Calculated properties

At the r2SCAN on r2SCAN+rVV10 geometries level, a surface Hf atom (bonded to 5 O and N, and to O of the adsorbate; 1.2 Å below the adsorbate-free surface's top heavy atom) beside intact adsorbed MeOH on aminated monoclinic HfO2(001), with 3.8 bridging NH2 and 3.8 bridging OH per nm² (coverage 0.95 per nm²) (remark: the surface is metastable, as it has a lower form) shows a Q_Bader of Hf (ground state) of 2.61 e and a Bader charge on Hf in the core-hole state, including the charge of the hole of 2.75 e.

At the HSE06 on r2SCAN geometries level, MgZnO₂:Al (space group Pmc2₁) with Al substituting 12.5% of Mg, [Al_Mg] = 2.6×10²¹ cm⁻³ (neutral dopants arranged periodically in an ordered alloy, fixed undoped r2SCAN cell, without spin-orbit interaction) (remark: this method missed its lab check) shows a height of the Fermi level above the valence band top of 5.205 eV, an upward shift of the absorption onset energy of 1.389 eV, an optical (conductivity) effective mass of electrons of 0.549 m_0 and a bare plasma frequency ωp of 2.58 eV.

According to RPBE//r2SCAN+rVV10, the reaction O-SnMe(NMe2)2* + O3 → O-Sn(NMe2)2(OOOMe)* (oxidant's insertion; following O-H* + SnMe(NMe2)3 → O-SnMe(NMe2)2* + HNMe2; the grafted Sn is bonded to one O of the surface) on α-cristobalite SiO₂(101) with 4.9 single Si-OH groups per nm² (cell cross-section 1.63 nm² parallel to the surface) (remark: not checked against measurements; the surface has already gained unpaired spins) has an adsorption energy prior to reaction, negative for binding of -0.22 eV.

According to RPBE//rev-vdW-DF2, CH₃CH₂OH* dissociating to CH₃CHOH* + H* on Ru(0001) at 3.1 Me-amd/nm² (1.59 nm² cell, Me-amd: N,N'-dimethylacetamidinate) (remark: it binds differently on the clean surface; the clean surface's cell may differ in width) has a transition-state energy relative to that on the clean surface, both referenced to the gas phase of 1.63 eV.

According to RPBE, O solute at the bcc W Σ13 (510)[001] STGB (solute coverage 1.3 atoms/nm²) (remark: the same calculation in r2SCAN missed its lab check) has a segregation energy at the most favorable segregation site, referenced to the lowest-energy bulk W site (negative means segregation is favorable) of -3.15 eV.

At the LC-ωPBE-D3(BJ)/SMD//B3LYP-D4 level, the aqueous oxidation of the Si-Si bond of Si(OSiH3)(SiH3)(OH)-SiH3 (a cluster model of silicon with oxygen) by peracetic acid (stepwise oxidation mechanism, 3 additional explicit waters, etchant concentration 1 mol/L) (remark: this method missed its lab check) shows a relative Gibbs energy of the intermediate adduct (25 °C, separated reactants taken as zero) of 67.3 kJ/mol and a ΔG(TS2) vs. separated reactants (Si–O forming, Si–Si and O–O breaking, 25 °C) of 97.7 kJ/mol.

According to RPBE//rev-vdW-DF2, the reaction Rh(acac)(cod)* → Rh(cyclo[CCH2CH2CHCHCH2CH2CH])(acac)* + H* on Rh(211) precovered with 7.3 CO per nm² (1.78 nm² cell, acac: acetylacetonate, cod: 1,5-cyclooctadiene) has an ETS − E(gas-phase reactant) of 3.26 eV and a transition-state energy relative to that on the clean surface, both referenced to the gas phase of 3.14 eV.

According to r2SCAN ΔSCF on r2SCAN+rVV10 geometries, a surface Zr atom (bonded to 6 O, and to O of the adsorbate; 1.6 Å below the adsorbate-free surface's top heavy atom; one of 2 alike) beside intact adsorbed Si(nPr)(OMe)3 on OH-terminated m-ZrO₂(1̄11) (4.5 bridging OH nm⁻²) (adsorbed at an areal density of 0.75/nm²) (remark: its lab check passed, but had no case like this; a bond of the surface opens; less sure for a transition metal in a compound) has a ΔBE(Zr 3d5/2) vs. the substrate peak of 0.05 eV, an initial-state term of ΔEB(Zr 3d5/2) relative to the substrate line of -0.04 eV and a final-state component of the Zr 3d5/2 CLS (referenced to the substrate line) of 0.09 eV.

At the harmonic transition-state theory on r2SCAN+rVV10//rev-vdW-DF2 level, HCOOH* dissociation into HCO* and OH* on F-precovered Mo(321) (10.8 F/nm²) (1.11 nm² of surface per periodic cell) (remark: the same calculation in rev-vdW-DF2 missed its lab check on clean surfaces' barriers; the layer rearranges into a higher form than its reference, and a lower one may exist) shows a log10 of the reverse rate coefficient in s⁻¹ per surface site at 300 °C, for unit coverages of the reacting species of -0.3.

At the TASK on r2SCAN geometries level, GaSb (F-43m) with Sn on 6.25% of the Ga sites (1.1×10²¹ cm⁻³) (periodic array of neutral dopants, at the undoped r2SCAN+rVV10 lattice, no spin-orbit coupling) (remark: not checked against measurements) shows a number of conduction electrons per impurity atom of 1.

According to ωB97X-D3(BJ), an intermediate of the gas-phase ligand exchange Ir(EtCp)(CO)2 + AlH3 → IrH(CO)2 + AlH2(EtCp) (singlet spin state, old bonds retained alongside the new) has an Ir–C separation for the bond that undergoes scission in the reaction of 2.25 angstrom, an iridium-carbon bond order from Mayer analysis for the bond that the reaction breaks of 0.71, an Al–H separation for the bond that undergoes scission in the reaction of 1.85 angstrom, an aluminum-hydrogen bond order from Mayer analysis for the bond that the reaction breaks of 0.32, a r(Ir–H) for the bond made in the reaction of 1.66 angstrom and a Mayer bond order of the Ir–H bond formed in the reaction of 0.59.

At the ωB97M-V//ωB97X-D3(BJ) level, gas-phase DEA of GeCl₃(hfac) releasing the hfac⁻ anion and neutral GeCl₃ (hfac: hexafluoroacetylacetonato) (remark: not checked against measurements) shows an Eth (thermochemical, 0 K) of -1.04 eV.

At the LAK on r2SCAN geometries level, an O atom (neighbours Ga at 1.83 Å (which has 4 O), Ga at 1.90 Å (3 O), In at 2.22 Å (6 O); 3.27 Å from the defect) at an O vacancy holding one H (charge 0; as H on metal; the missing O was bonded to 1 In, 1 Ga and 1 Zn; nearest metals Ga at 1.8 Å, Zn at 2.2 Å, In at 2.5 Å, Zn at 3.2 Å and Ga at 3.2 Å) in a-InGaZnO (In:Ga:Zn = 1:2:1) (remark: a learned potential made the glass; this form is never the stable one in HSE06) shows a s-channel spin population in the atom's projector augmented-wave sphere of 0.010 electrons and a p component of the local spin magnetization in the PAW sphere of 0.058 electrons.

According to HSE06, W_{Hf}–Si_{Hf} in ordered Hf₀.₅Zr₀.₅O₂ [Pc] (polar orthorhombic, layer-by-layer Hf/Zr ordering on (001), defect charge -1, total spin 3/2, defect point group ≈ C1) has an integrated spin density summed over all Hf sites of 0.03 electrons, an integrated spin density summed over all O sites of 0.64 electrons, an integrated spin density summed over all Si sites of 0.00 electrons, an integrated spin density summed over all W sites of 2.20 electrons and an integrated spin density summed over all Zr sites of 0.13 electrons.

According to rev-vdW-DF2, Ru(tmm)(CO)3 adsorbed on Al-terminated RuAl(100) precovered with 22.3 Ru per nm² (1.61 nm² cell, tmm: trimethylenemethane) (remark: this method missed its lab check on clean surfaces; an adsorbed state may be short-lived; it may split as it lands; the search may have missed a lower arrangement of the layer) has an adsorbate binding energy (negative = attractive) of -5.45 eV.

At the LAK on r2SCAN geometries level, an In atom (bonded to 6 O at 2.09 to 2.38 Å) (the higher in coupling of 2 such) in a-In-Ga-O (cation ratio In:Ga = 3:1) (undefected host, quenched structure no. 8) (remark: such values missed their lab check, which had only other elements; a learned potential made the glass) shows a ¹¹⁵In C_Q of -154 MHz.

At the transition-state theory with Eckart tunneling on ωB97M-V//ωB97X-D3(BJ) level, the protolytic cleavage of a ligand from RuCl₄ by CH₃CH(CH₃)OH yielding Ru(CH₃CH(CH₃)O)Cl₃ and HCl in the gas phase (remark: this method missed its lab check on rates; a ground state's spin is unsure) shows a decadic logarithm of the reaction rate constant in cm³ per molecule per second at 100 °C in the high-pressure limit of -15.7, a decadic logarithm of the reaction rate constant in cm³ per molecule per second at 200 °C in the high-pressure limit of -15.5, a decadic logarithm of the reaction rate constant in cm³ per molecule per second at 300 °C in the high-pressure limit of -15.4 and a decadic logarithm of the reaction rate constant in cm³ per molecule per second at 400 °C in the high-pressure limit of -15.2.

According to HSE06, Hᵢ–V_{Ge} in zincblende Si₀.₅Ge₀.₅ (ordered compound, not a random alloy, M_tot(q = -1) = 0 μB, M_tot(q = -2) = 1 μB) (remark: the same atoms are lower as another defect; the spin is unsure; such values missed their lab check) has an E(q = -1, Req of q = -2) − E(q = -1, Req of q = -1) of 0.19 eV, a Huang–Rhys factor on the q = -1 potential energy surface, starting from the q = -2 structure of 14, an energy of the effective phonon mode at charge -1, 1D configuration coordinate for the -1/-2 transition of 14 meV, an E(q = -2, Req of q = -1) − E(q = -2, Req of q = -2) of 0.14 eV, a Huang–Rhys factor on the q = -2 potential energy surface, starting from the q = -1 structure of 13 and an energy of the effective phonon mode at charge -2, 1D configuration coordinate for the -1/-2 transition of 11 meV.

According to LAK on r2SCAN geometries, an O atom (bonded to 1 Ga and 3 Zn; 2.59 Å from the defect) at an O vacancy (charge +2; the missing O was bonded to 1 Ga and 2 Zn; nearest metals Zn at 2.0 Å, Zn at 2.7 Å, Ga at 2.7 Å, Zn at 2.8 Å and Zn at 3.0 Å) in a-Ga-Zn-O (cation ratio Ga:Zn = 1:5) (remark: such values missed their lab check; a learned potential made the glass; includes a lasting rearrangement of the glass) has a ¹⁷O quadrupolar coupling constant C_Q of 3.04 MHz.

At the r2SCAN+rVV10 level, a 5-atom Re nanocluster on the CH₃-capped Si(111) surface, one CH₃ per top Si atom (lowest-energy geometry found, no chemical reaction with the support) (remark: this method missed its lab check) shows an E_f/atom, referenced to the bulk metal of 4.34 eV and an average binding energy per atom of the supported cluster, free-atom reference (positive = bound) of 3.62 eV.

At the HSE06 level, V_{N}–S_{N} in wurtzite AlN [P6₃mc] (charge -1, spin 1/2, about C1 symmetry, nucleus: N with 4 Al at 1.86 to 1.97 Å, 1.97 Å from the atom with the most spin) shows an a_iso(¹⁴N) of 30.2 MHz, a nitrogen-14 anisotropic hyperfine parameter (A∥ − a)/2 of 2.43 MHz, a ¹⁴N quadrupole coupling constant e²qQ/h of -0.27 MHz, a nuclear quadrupole coupling asymmetry η of 0.25, an atomic spin population (Voronoi partitioning) of 0.061 electrons and a net s-electron spin within the atom's projector augmented-wave sphere of 0.010 electrons.

At the HSE06 on r2SCAN geometries level, α-Ga₂O₃:Ge (R-3c) with Ge_Ga on 3.12% of Ga sites, 1.3×10²¹ cm⁻³ (periodic dopants in the neutral charge state, lattice vectors of the r2SCAN-relaxed undoped host, spin-orbit effects omitted) (remark: not checked against measurements) shows a number of conduction electrons per impurity atom of 1 and a calculated undoped host band gap of 4.616 eV.

According to G0W0@ωB97X-D3(BJ)//ωB97X-D3(BJ), gaseous ZrO (name: zirconium monoxide) (remark: not checked against measurements; a ground state's spin is unsure; spin-contaminated) has an electron binding energy of occupied level 1, numbered downward from the highest with degenerate levels taken together of 7.0 eV, an electron binding energy of occupied level 2, numbered downward from the highest with degenerate levels taken together of 11.7 eV, an electron binding energy of occupied level 3, numbered downward from the highest with degenerate levels taken together of 11.9 eV, an electron binding energy of occupied level 4, numbered downward from the highest with degenerate levels taken together of 26.1 eV and an electron binding energy of occupied level 5, numbered downward from the highest with degenerate levels taken together of 38.0 eV.

According to HSE06 on r2SCAN+rVV10 geometries, P-doped 2H-MoSe₂ (P63/mmc) with 2.08% of Se sites substituted (6.7×10²⁰ cm⁻³) (ordered uncharged dopants in a bulk layered crystal, r2SCAN+rVV10-optimized lattice of the undoped material, spin-orbit effects ignored) (remark: not checked against measurements) has a number of valence-band holes per acceptor of 1 and a calculated undoped host band gap of 1.388 eV.

According to r²SCAN, a regular Si-Si bond with added NH near the interface of Si4O5N2 on Si(001) (0.1 Å into the amorphous Si4O5N2 from interface 2) (remark: one site in one model; one charge is only metastable; a lower structure may be missing; the same calculation in HSE06 missed its lab check) has a thermodynamic charge-state transition energy (+2/+1) from the top of the silicon valence band of -0.07 eV.

According to LAK on r2SCAN geometries, a Ga atom (bonded to 4 O; 2.44 Å from the defect) at interstitial H (charge -1; as a hydroxyl; nearest metals Ga at 2.4 Å, In at 2.7 Å, Ga at 3.0 Å, Ga at 3.3 Å and Ga at 3.4 Å) in a-InGaZnO (In:Ga:Zn = 1:4:1) (remark: such values missed their lab check; a learned potential made the glass; metals trap two of the electrons, and in HSE06 such forms are almost never as stable as charge +1; includes a lasting rearrangement of the glass; the sign means little, as η is near 1) has a ⁷¹Ga C_Q of 13.7 MHz.

At the r2SCAN ΔSCF on r2SCAN+rVV10 geometries level, an O atom (in C4H9O; bonded to C, and to 2 Zn of the surface) of the adsorbed product of the step OH* + tBuOH → OtBu* + H2O on hydroxylated wurtzite ZnO(0001) surface with 5.6 OH per nm² in bridge sites (adsorbed at an areal density of 0.92/nm²) (remark: not checked against measurements; the slab has an unscreened polarization field; the product may have lower forms) shows a core-level O 1s binding-energy shift (relative to O bonded to H and C in gaseous tBuOH) of -4.30 eV, an initial-state part of the O 1s shift (relative to O bonded to H and C in gaseous tBuOH) of -1.54 eV and a final-state (screening) part of the O 1s shift (relative to O bonded to H and C in gaseous tBuOH) of -2.76 eV.

At the LAK on r2SCAN geometries level, CdTe (space group F-43m) doped with 4.5×10²⁰ cm⁻³ Na occupying 3.12% of the Cd sublattice (periodic dopant array, charge state q = 0, cell fixed to the undoped r2SCAN+rVV10 lattice, no SOC) (remark: the same calculation in HSE06 missed its lab check) shows an upward shift of the absorption onset energy of 0.287 eV, a hole conductivity effective mass of 0.654 m_0 and a bare plasma frequency ωp of 0.976 eV.

According to r²SCAN, an O atom (bonded to 3 In and 1 Zn; 2.74 Å from the defect) at an O vacancy holding one H (charge -1; as H on metal; the missing O was bonded to 3 In; nearest metals In at 1.8 Å, In at 2.1 Å, In at 2.7 Å, In at 3.5 Å and In at 3.6 Å) in amorphous In-Zn oxide (In:Zn = 2:1) (remark: such values missed their lab check; a learned potential made the glass; it may ionize in a larger cell; metals trap two of the electrons, and in HSE06 such forms are almost never as stable as charge +1) has a ¹⁷O quadrupolar coupling constant C_Q of 3.21 MHz and an asymmetry parameter of the nuclear quadrupole interaction of 0.45.

According to optB88-vdW//rev-vdW-DF2, SiH₄ adsorbed on Si-terminated Mo₃Si(110) precovered with 6.7 I per nm² (1.35 nm² of surface per periodic cell) (remark: the same calculation in rev-vdW-DF2 missed its lab check on clean surfaces; an adsorbed state may be short-lived) has an adsorbate binding energy (negative = attractive) of -0.25 eV.

At the TASK on r2SCAN+rVV10 geometries level, a shorted capacitor of polar (Pca21) HfO2 (001) between Ir(111) electrodes (8 cation planes thick, fcc Ir strained to fit the film, abrupt single-domain model, polarization counted from cubic fluorite) (remark: not checked against measurements; the electrode is strained by up to 6.4%) shows an out-of-plane electric field in the film (negative when opposite to the polarization) of 1.9 MV/cm.

At the B3LYP-D4/C-PCM level, the second transition state in the aqueous cleavage of the Si-Si bond of SiF-Si across the dimer of a nine-atom cage cut from Si(100) and capped with H (a cluster model of silicon) by water (3 further explicit waters, in pure water, associative path; at this point: Si-Si breaks) shows a Si–Si(leaving group) distance of 3.337 angstrom and a magnitude of the unstable-mode frequency of 62 cm⁻¹.